Computed values

crystal, space group, method, result
NaCeO(PO4), C2/c, r2SCAN meta-GGA, mh* (∥ c) 1.0 m0; mh* normal to the bc plane 15 m0; hole effective mass along [010] 21 m0
xieite (FeCr2O4), -, r2SCAN+U, "m*h,a 3.0 m0; hole effective mass along [010] 16 m0"
C3H8AgN5O2, P2_1, r2SCAN+rVV10, hole effective mass along [010] 3.6 m0; hole mass mh at 32 degrees from [10−1] 4.5 m0; hole mass mh at 14 degrees from [101] 6.3 m0
h-BN, -, r2SCAN+rVV10, hole eff. mass (ab plane) 0.90 m0; mh* (∥ c) 12 m0
Y2BiGaS6, P2_1/m, r2SCAN+rVV10, hole effective mass along [010] 1.1 m0; hole effective mass at 10° from the c* axis 2.0 m0; mh at 10° to [100] 4.0 m0
Th3PN3, R-3, r2SCAN meta-GGA, hole eff. mass (ab plane) 2.7 m0; mh* (∥ c) 0.64 m0
Rb2SnO2, P2_12_12_1, r2SCAN meta-GGA, "m*h,a 1.8 m0; hole effective mass along [010] 2.0 m0; mh* (∥ c) 2.4 m0"
C10H15Br2N3Zn, P-1, r2SCAN+rVV10, hole effective mass at 12° from the a* axis 2.9 m0; hole effective mass at 11° from the c* axis 5.2 m0; mh* (12° from b) 15 m0